Simulation summary

PBEsol + transition-state theory with r2SCAN vibrations predicts that Si on Y's site paired with one Y vacancy in YSi (Cmcm) (remark: the same calculation in r2SCAN missed its lab check on diffusion in compounds; a lower path may exist) has a log10 D_d ∥ a (defect diffusivity in cm²/s, T = 300 °C) of -16.6.

PBE0-D3(BJ)//ωB97X-D3(BJ) gives ligand exchange between NbCl5 and SiH3N(CH3)2 to give Nb(N(CH3)2)Cl4 and SiH3Cl in the gas phase (remark: not checked against measurements) a Δ_rH(298 K) of -46.2 kJ mol⁻¹.

r2SCAN on r2SCAN+rVV10 geometries predicts that a surface Ta atom (bonded to 5 N, and to Cl of the adsorbate; 0.6 Å below the adsorbate-free surface's top heavy atom; one of 3 alike) beside reacted SiHCl3 (split into Cl2HSi (on Ta) and Cl (on Ta)) on distorted, bare (100) slab of cubic TaN (areal coverage of 0.65 per square nanometer) (remark: the thin slab distorts; the surface is metastable, as it has a lower form; other products may be lower) has a ground-state q_Bader(Ta) of 1.90 e, a final-state Bader charge of Ta, including the core-hole charge of 1.40 e and an initial-state Ta 4f7/2 CLS range over like atoms (max − min) of 0.08 eV.

r²SCAN gives an O atom (bonded to 4 In; 2.60 Å from the defect) at interstitial H (charge -1; as H on metal; nearest metals In at 1.8 Å, In at 1.9 Å, In at 3.2 Å, In at 3.3 Å and In at 3.4 Å) in In2O3 in the amorphous state (remark: not checked against measurements; a learned potential made the glass; usually not the lowest form at this charge; includes a lasting rearrangement of the glass; without the cell's charged background, about 0.2 eV higher per unit of positive charge; with the core hole its sign may differ) an initial-state chemical shift of the O 1s binding energy from its mean in the defect-free film of 0.27 eV and a defect-induced initial-state shift in the O 1s binding energy of the same atom of 0.03 eV.

LAK on r2SCAN geometries predicts that an O atom (bonded to 2 In and 2 Zn; 3.07 Å from the defect) at an O vacancy holding one H (charge -1; as H on metal; the missing O was bonded to 2 In, 1 Ga and 1 Zn; nearest metals Zn at 1.9 Å, Ga at 2.0 Å, In at 2.1 Å, In at 2.4 Å and Ga at 3.4 Å) in amorphous In-Ga-Zn-O (In:Ga:Zn = 3:1:2) (remark: such values missed their lab check; a learned potential made the glass; it may ionize in a larger cell; metals trap two of the electrons, and in HSE06 such forms are almost never as stable as charge +1) has a nuclear quadrupole coupling constant C_Q of ¹⁷O of -2.77 MHz.

r²SCAN gives an O atom (neighbours Ga at 1.89 Å (which has 4 O), Ga at 2.11 Å (5 O), In at 2.16 Å (5 O), Zn at 2.17 Å (4 O); 1.68 Å from the defect) at an O vacancy (charge +2; the missing O was bonded to 1 In, 1 Ga and 1 Zn; nearest metals Zn at 2.0 Å, Ga at 2.5 Å, In at 2.5 Å, Zn at 3.2 Å and Ga at 3.6 Å) in amorphous In-Ga-Zn-O (In:Ga:Zn = 4:2:3) (remark: such values missed their lab check; a learned potential made the glass) a nuclear quadrupole coupling constant C_Q of ¹⁷O of 2.76 MHz and an EFG asymmetry parameter η of 0.51.

HSE06 gives a Si atom (bonded to 1 O at 1.67 Å and 3 Si at 2.35 to 2.37 Å; 4.4 Å from the defect's centre; 0.6 Å into the Si from the interface) at interstitial H (charge -1; 4.5 Å into the Si from the interface) in a stack of SiO2 on Si(110) (remark: one small model of the interface) a net charge on Si from ground-state IAO population analysis of 0.51 e.

r2SCAN+rVV10 gives O3 on chlorinated r-TiO2(110) with terminal and bridging Cl densities of 2.6 and 2.6 nm⁻² (adsorbed as the whole molecule, 0.87 per square nanometre) a sum of the net atomic Bader charges over the adsorbate of -0.10 e and an E_vac(after adsorption) − E_vac(before adsorption) of -0.24 eV.

HSE06 predicts that a Fe interstitial (Fe(i)) in zincblende boron monophosphide (F-43m, No. 216) (remark: a lower state may be missing; this method missed its lab check on levels) has a spectral width of the emission at T = 300 K (e⁻ capture, initial q = +1) of 0.21 eV.

rev-vdW-DF2 on r2SCAN+rVV10 geometries gives one zirconium atom on an unsupported 1T-phase PtSe2 monolayer with one selenium vacancy on the upper side (remark: not checked against measurements; may not be converged; assumes that the spin changes freely; leaving the opening costs more) a crossing barrier from the upper face to the lower face, with the landed adatom as initial state of 3.17 eV and an E_b(bottom→top) through the sheet, referenced to the landing site of 0.14 eV.

ωB97M-V//r2SCAN+rVV10 predicts that the reaction AlCl3(CO)* + 3 H* (on O) → Al vacancy holding 3 H + AlCl3(CO)(g) at a top Al atom (originally bonded to 3 O) on bare amorphous Al2O3 (1.11 nm² cell) (remark: not checked against measurements; a state may be metastable; one patch of a glass that a learned potential made) has a ΔE_des of the etch product of 2.58 eV.

rev-vdW-DF2 predicts that an ordered monolayer of the thiol C4H10S (R-SH → RS* + ½ H2, R = butyl) on bare (0001)-oriented ruthenium surface (remark: not checked against measurements; a small difference, which magnifies errors) has a reaction energy ΔE_r per molecule inserted into the monolayer (from 3.97 to 4.54 molecules/nm², negative if downhill) of -2.3 eV and a reaction energy ΔE_r per molecule inserted into the monolayer (from 4.54 to 5.29 molecules/nm², negative if downhill) of -2.4 eV.

r2SCAN on r2SCAN+rVV10 geometries gives 2H-phase MoTe2 (P63/mmc) with 12.5% substitution of Nb for Mo (dopant density 1.6×10²¹ cm⁻³) (periodically doped bulk layered solid, neutral dopants, cell held at the pristine r2SCAN+rVV10 size and shape, no spin-orbit interaction) (remark: not checked against measurements) a valence-band shift ΔE_v relative to the undoped crystal, aligned at the host cores of 0.138 eV, a Bloch spectral weight of the VB edge of 94 %, a fraction of the valence band edge state on niobium of 8.6 %, a ΔE_C on doping (host-core aligned) of 0.080 eV, an unfolded weight at the conduction band edge E_c of 94 % and a Nb share of the CB edge of 3.7 %.

B3LYP-D4/C-PCM gives the second transition state in the aqueous cleavage of the Si-O bond of Si(OSiH3)2(CH3)-OSiH3 (a cluster model of a low-k organosilicate) by F⁻ (3 further explicit waters, etchant at 1 mol/L, associative path; at this point: Si-O breaks) a length of the Si–O bond to the leaving group of 2.393 angstrom and an absolute value of the imaginary frequency of 144 1/cm.

r2SCAN+rVV10 predicts that SiH3(NiPr2) adsorbed on bare Pt(111) (coverage 0.94 per nm², intact) (remark: at best metastable, as a reacted form is lower in r2SCAN+rVV10) has a substrate deformation energy E_def,sub of 0.00 eV, an adsorbate preparation energy of 0.03 eV, an adsorbate-slab interaction energy, excluding deformation energies of -1.05 eV and a nonlocal vdW term of the adsorption energy of -0.66 eV.

PBEsol + Landauer transport gives the Σ27 (115)[1-10] symmetric tilt grain boundary in rock-salt TiC (remark: the same calculation in r2SCAN missed its lab check on pure metals' clean boundaries) a RA product of 22.6 fΩ m², an electron reflection coefficient R (mean) of 87.6 % and a conductance per area from the Landauer formula of 0.03881 ×10¹⁵ S/m².

HSE06-D3(BJ)//r2SCAN+rVV10 gives the ligand transfer O* + Hhfac → O-H* + hfac*, which hands hfac to a top Sn atom (originally bonded to 5 O) on bare rutile SnO2(110) (1.29 nm² cell) (remark: not checked against measurements; a lower path may exist; sensitive to the slab's thickness) an activation barrier relative to the adsorbed state of 0.15 eV, an E_TS relative to the separated reactants of -1.32 eV, a reverse activation energy of 1.73 eV and an overall activation energy, taken as the largest climb from any state to a later one of 0.15 eV.

rev-vdW-DF2 gives Nb(CO) adsorbed on Si-terminated NbSi2(10-12) (remark: the surface itself rearranges) a minimum bond length from adsorbed-species niobium to surface silicon of 2.52 angstrom, a shortest Nb-Nb bond length at the adsorbate/surface interface of 2.76 angstrom, a minimum bond length from adsorbed-species carbon to surface silicon of 1.83 angstrom, a minimum bond length from adsorbed-species carbon to surface niobium of 2.26 angstrom, a Nb–C bond length in the adsorbate of 2.15 angstrom and a Nb–O bond length in the adsorbate of 1.97 angstrom.

GGA-PBEsol gives Zr-substituted rutile TiO2 (1 Zr_Ti per 8-f.u. cell) ((110) film at +2% biaxial strain, space group Cm, the ideal rutile cell's axes a ≤ b) (remark: not checked against measurements; for one orientation of the dopants) an a-axis lattice constant of 4.657 angstrom, a cell length b of 4.657 angstrom, a lattice parameter c of 3.040 angstrom, a formula unit volume V_fu of 32.94 Å3 and a maximum deviation of the cell angles from 90° of 2.5 °.

a collision-limit estimate on ωB97M(2)//PBE0-D3(BJ) with Lindemann falloff gives the gas-phase reaction CH3NNH → CH3NN + H (remark: not checked against measurements) a log10(k_max / s⁻¹) at 300 °C in 100 Pa N2, with k_max an upper bound on the rate constant of -9.7.

RPBE predicts that a 3-atom Ta cluster on Al(111) (lowest form found, unreacted with the surface) (remark: the same calculation in r2SCAN+rVV10 missed its lab check) has a binding energy per atom relative to isolated adatoms (positive = bound) of 1.63 eV, an energy per atom relative to the bulk metal of 1.82 eV and a binding energy per atom relative to free atoms (positive = bound) of 5.65 eV.

r²SCAN gives self-trapped holes (peroxide, charge state +2) in amorphous In-Ga-O (In:Ga = 2:1) (within a few angstroms of one oxygen site at the valence band top, originally bonded to gallium at 1.86 and 1.87 Å and indium at 2.15 Å, Fermi level at the conduction band bottom, relative to the film without the defect) (remark: a learned potential made the glass; not checked against measurements, and a related check on crystals missed; one site in one model) a formation energy of the defect in the +2 charge state of 2.42 eV.

r²SCAN predicts that an O atom (bonded to 4 In; 3.84 Å from the defect) at interstitial H (charge -1; as H on metal; nearest metals In at 1.8 Å, Ga at 2.4 Å, In at 2.6 Å, In at 3.2 Å and Zn at 3.4 Å) in amorphous In-Ga-Zn-O (In:Ga:Zn = 2:1:1) (remark: such values missed their lab check; a learned potential made the glass; usually not the lowest form at this charge; includes a lasting rearrangement of the glass; the sign means little, as η is near 1) has a nuclear quadrupole coupling constant C_Q of ¹⁷O of -2.77 MHz and an EFG asymmetry parameter η of 0.94.

CCSD(T)//ωB97X-D3(BJ) predicts that SiHFClI → SiHClI + F (gas phase) (remark: not checked against measurements) has a bond dissociation energy (BDE) at 0 K of 6.51 eV.

HSE06 ΔSCF on r2SCAN+rVV10 geometries gives an F atom (in F5W; bonded to W; F-W 1.92 Å) of the adsorbed product of the step N-H* + WF6 → N-WF5* + HF on β-Si3N4(0001) termination carrying 6.0 NH2 + 6.0 NH per nm² (areal coverage of 0.67 per square nanometer) (remark: not checked against measurements; the product may have lower forms; less sure, as electrons probably drifted into a level that the hole pulls down) a F 1s core-level shift (CLS) from the line of F bound to W in gas-phase WF6 of -6.24 eV.

r2SCAN ΔSCF gives an arsenic–gallium divacancy (V(As)–V(Ga)) in zincblende gallium monoarsenide (charge -2, atom: As with 3 Ga at 2.41 to 2.42 Å, 2.2 Å from the defect) (remark: such values missed their lab check; one k-point can split like atoms by about 0.3 eV) an As 3d XPS chemical shift relative to the defect-free host of -1.19 eV, an initial-state contribution to the As 3d core-level shift relative to the perfect crystal of -1.19 eV and a final-state contribution to the As 3d core-level shift relative to the perfect crystal of 0.00 eV.

r²SCAN gives an O atom (bonded to 4 Zn; 3.89 Å from the defect) at interstitial H (charge -1; as H on metal; nearest metals Zn at 1.6 Å, Zn at 1.7 Å, Zn at 2.4 Å, Zn at 2.6 Å and Zn at 3.1 Å) in amorphous InZnO_x (In/Zn = 1/5) (remark: such values missed their lab check; a learned potential made the glass; usually not the lowest form at this charge) a nuclear quadrupole coupling constant C_Q of ¹⁷O of 2.95 MHz and an EFG asymmetry parameter η of 0.37.

ωB97M-V/SMD//B3LYP-D4 gives the cleavage of the Si–N bond in the silicon nitride model cluster Si(NH2)2F-NHSiH3 by aqueous HF2⁻ in the presence of NH4⁺ (explicit solvation by 3 extra waters, 1 molar etchant in preassociated form, associative channel) (remark: this method missed its lab check) a reactant complex (RC) electronic energy relative to infinitely separated reactants of -41.5 kJ mol⁻¹, an E_el(TS1, Si-F formation) − E_el(separated reactants) of -35.3 kJ mol⁻¹, an electronic energy of the first intermediate (adduct) relative to the separated reactants of -106.7 kJ mol⁻¹, an electronic energy of TS2 (H transfer) relative to the separated reactants of -76.2 kJ mol⁻¹, an INT2 (adduct) electronic energy relative to infinitely separated reactants of -89.1 kJ mol⁻¹ and a third-transition-state electronic energy ΔE measured from the isolated reactants (Si–F bond making) of -78.8 kJ mol⁻¹.

PBEsol on r2SCAN+rVV10 geometries gives rutile TiO2 with 1 Ti replaced by Al and 1 by Sb in a supercell of 8 formula units (minimum-energy arrangement among those tried, cell and ions relaxed to zero stress, Imm2, a ≤ b along the undistorted rutile axes) (remark: this method missed its lab check) an electronic dielectric constant along a of 6.22, a bb component of the electronic dielectric tensor of 6.22 and an optical-frequency dielectric constant for E ∥ c of 7.27.

r2SCAN+rVV10//rev-vdW-DF2 gives the reaction Ti(cyclo[CCHCHCHCH])(N(CH3)2)3* → Ti(N(CH3)2)3* + cyclo[CCHCHCHCH]* on Al-terminated Al3Ti(110) (remark: this method puts whole depositions too far uphill) a reaction energy with each species adsorbed separately of -0.50 eV.

transition-state theory on HSE06-D3(BJ)//r2SCAN+rVV10 gives the reaction O-H* + B2H6 → O-B2H5* + H2 (first ligand exchange) on α-cristobalite SiO2(101) with 4.9 single silanols per nm² (1.63 nm² cell) (remark: r2SCAN+rVV10 missed its lab check on barriers; a lower path may exist; other bonds change too) a log₁₀ of the rate of crossing the barrier from the gas, per free site, in s⁻¹, at p = 1 Torr and T = 100 °C of -7.3, a log₁₀ of the rate of crossing the barrier from the gas, per free site, in s⁻¹, at p = 1 Torr and T = 200 °C of -5.4, a log₁₀ of the rate of crossing the barrier from the gas, per free site, in s⁻¹, at p = 1 Torr and T = 300 °C of -4.1, a log₁₀ of the rate of crossing the barrier from the gas, per free site, in s⁻¹, at p = 1 Torr and T = 400 °C of -3.1, a log10 of the rate constant in s⁻¹ from the adsorbed state at 100 °C of -1.0 and a log10 of the rate constant in s⁻¹ from the adsorbed state at 200 °C of 1.6.

r²SCAN gives polar Pca2₁ ZrO2 with cation-site fractions of 6.25% Ga and 6.25% Nb (fully relaxed Zr28Ga2Nb2O64 supercell, one special quasi-random structure) a ⟨ε^S⟩, static relative permittivity of 27.8, a low-frequency dielectric constant along [100], the long axis, at constant strain of 21.5, an ε_22^S (static) of 30.5 and a clamped static relative permittivity along the polar axis c of 31.4.